Computed values

At the r²SCAN+U level, orthorhombic ZnNiO5As (space group Pnma) shows an electron effective mass mn* (density of states) of 0.78 mₑ, a CB effective density of states at 300 K of 1.7e+19 per cm³, a CB1–CB2 separation within the CBM spin channel of 0.00 eV, an absolute energy difference between the majority- and minority-spin conduction band edges of 1.98 eV, an effective mass of holes of 1.5 mₑ and a DOS effective mass m*_DOS (holes) of 0.89 mₑ.
According to r2SCAN meta-GGA, monoclinic ScSe2 (space group C2/m) has an electron effective mass mn* (density of states) of 0.91 mₑ, a CB effective density of states at 300 K of 2.2e+19 per cm³, an energy separation to the next conduction band of 0.66 eV, an effective mass of holes of 0.43 mₑ, a DOS effective mass m*_DOS (holes) of 0.65 mₑ and a Nv at 300 K of 1.3e+19 per cm³.
At the r²SCAN+U level, monoclinic MnCoBi2O6 (space group C2/c) shows an electron effective mass mn* (density of states) of 0.66 mₑ, a CB effective density of states at 300 K of 1.4e+19 per cm³, a CB1–CB2 separation within the CBM spin channel of 0.54 eV, an absolute energy difference between the majority- and minority-spin conduction band edges of 1.14 eV, an effective mass of holes of 3.5 mₑ and a DOS effective mass m*_DOS (holes) of 3.8 mₑ.
At the r2SCAN meta-GGA level, Na3Y2PuS6 (space group C2/m) shows an electron effective mass mn* (density of states) of 13 mₑ, a CB effective density of states at 300 K of 1.2e+21 per cm³, a CB1–CB2 separation within the CBM spin channel of 0.00 eV, an absolute energy difference between the majority- and minority-spin conduction band edges of 0.55 eV, a DOS effective mass m*_DOS (holes) of 15 mₑ and a Nv at 300 K of 1.5e+21 per cm³.